Calculated properties

[LDA] V2CS(11-20) (R-3m, No. 166), 9.1 Å film (remark: doubtful: it includes the strain energy of another functional's geometry): surface energy σ = 2.66 J m⁻²
[r2SCAN] Hf2Fe2Zn (P4/mbm, No. 127), copper dopant on an iron site, 1 in 12 (remark: doubtful: it includes the strain energy of another functional's geometry): energy of substitution = -0.21 eV
[HISS+SOC] PtPdTe3Se, 2D sheet: density of states N(E) averaged over approximately EF ± 0.4 eV = 0.395 states/eV per atom
[HSE06] BaZrP2 (R-3m, No. 166), neutral interstitial lithium, 28-atom cell (remark: doubtful: the average over energy may be far from the value at the Fermi level itself, and can even change the other way): density of states N(E) averaged over approximately EF ± 0.4 eV = 0.132 states/eV per atom
[PBEsol] BaPtBi3(010) (Pmn21, No. 31), 6.5 Å film: density of states N(E) averaged over approximately EF ± 0.2 eV = 0.722 states/eV per atom
[r2SCAN] ScSbTe(100) (I4/mmm, No. 139), 4.1 Å film: theoretical energy gap = 0.94 eV
[r2SCAN] Sr2Pt3ZnGe4 (P-4m2): E_f = -0.76 eV per atom
[HSE12s] MgSc2InN (P4/mmm): density of states N(E) averaged over approximately EF ± 0.4 eV = 0.128 states/eV per atom
[SCAN+rVV10] NaMoF6(001) (Fm-3m, No. 225), 4.2 Å film: net magnetic moment μ = 0.12 μB per atom
[r2SCAN] Ru5Co (R32), neutral Ru vacancy (next to 2 Co and 10 Ru), 24-atom cell (remark: doubtful): net magnetic moment of the simulation cell (spin only) = 6.102 Bohr magnetons
[HISS+SOC] ScTlGeBr6 (P312), (11-20) surface, 7.0 Å film: theoretical energy gap = 4.24 eV
[HSE06] HfTi2Al2 (P4/mbm), (100) surface, 11.1 Å film: WF = 3.94 eV
[r2SCAN+D3(BJ)] Po2Bi2Se (R-3m, No. 166), neutral bismuth vacancy defect, 35-atom cell, from the pure elements: defect formation enthalpy ΔHf = 2.53 eV
[PBEsol] Fe2Co2PtNi7 (P4/mmm, No. 123), lead dopant on a platinum site, 1 in 4: density of states N(E) averaged over approximately EF ± 0.4 eV = 1.064 states/eV per atom, DOS spin polarization near EF = -41.69 %, net magnetic moment of the simulation cell (spin only) = 50.69 Bohr magnetons, maximum atom-resolved spin moment = 2.755 Bohr magnetons
[HSE06] strontium orthosilicate (Sr2SiO4) (Fddd, No. 70), (001) slab, 16.1 Å film: surface energy σ = 0.73 J m⁻²
[r2SCAN] Ba2Sr4Te5S (P-1, No. 2): polycrystalline transverse sound velocity = 2.147 km/s, Debye temperature from elastic constants = 210.8 K
[r2SCAN+D3(BJ)-ATM] defect chalcopyrite HgAl2S4, cadmium dopant on an aluminum site (site 1 of 2), 1 in 10: energy of substitution = 3.17 eV
[LDA] AgP2BiSe6 (R-3): hole effective mass (harmonic mean over directions) = 1.656 m_0
[LDA] Ga6P2AsSb3 (P3m1, No. 156), selenium dopant on an antimony site (site 2 of 3), 1 in 9 (remark: doubtful: it includes the strain energy of another functional's geometry): energy of substitution = -0.32 eV
[rev-vdW-DF2] TiGeO4 (Pmmm, No. 47), hafnium dopant on a titanium site (site 1 of 2), 1 in 8: theoretical largest energy gap near the Fermi level = 1.210 eV, theoretical energy gap between occupied and unoccupied states = 1.210 eV
[HSE06] ZrFe4Si2(100) (P42/mnm, No. 136), 6.8 Å film: density of states N(E) averaged over approximately EF ± 0.2 eV = 0.367 states/eV per atom, DOS spin polarization near EF = -23.13 %, maximum atom-resolved spin moment = 3.139 Bohr magnetons
[HISS] Rb2SnSb2 (Ibam, No. 72), neutral tin vacancy defect, 30-atom cell: theoretical largest energy gap near the Fermi level = 0.931 eV, theoretical energy gap between occupied and unoccupied states = 0.931 eV
[PBEsol] GdScSi (I4/mmm), (100) surface, 4.2 Å film: surface energy σ = 1.26 J m⁻²
[rMS-RPBEl] Ca2Mg10AlIn2Ga (C2) (remark: doubtful: the cell and its end members may not have kept one structure): mixing enthalpy with respect to C2/c CaMg5InGa and C2/c CaMg5AlIn = 1.525 meV per atom
[WC] Y2ScAlO6 (P21/c), (010) surface, 5.5 Å film: CBM depth below vacuum = 2.19 eV
[r2SCAN+rVV10] monoclinic V6C5 (C2/m, No. 12): density of states N(E) averaged over approximately EF ± 0.4 eV = 0.458 states/eV per atom
[vdW-DF3-opt1] Sr2Ta2O7 (C2/m): electron band mass = 0.55 m_0
[HISS] NbW4Mo(100) (Cmm2, No. 35), 9.5 Å film: WF = 3.90 eV
[HSE06] BaSrCdAs2 (Cmc21, No. 36): theoretical smallest direct gap = 1.203 eV
[LDA] ordered Hg0.5Zn0.5O(11-20) (R-3m, No. 166), 8.0 Å film: VBM depth below vacuum = 5.79 eV
[HSE12s+SOC] WIr2Al (P4/mmm), (110) surface, 4.0 Å film: density of states N(E) averaged over approximately EF ± 0.2 eV = 0.650 states/eV per atom
[PBEsol] LaPdMnGe2 (I-4m2), (100) surface, 6.4 Å film: density of states N(E) averaged over approximately EF ± 0.2 eV = 0.700 states/eV per atom, DOS spin polarization near EF = -14.50 %, maximum atom-resolved spin moment = 3.439 Bohr magnetons